Computed values

Mo2TaNb (#225), biaxial ε∥ = -3%, (001) plane
functional: LDA
density of states within about 0.2 eV of the Fermi level: 0.564 states/eV per atom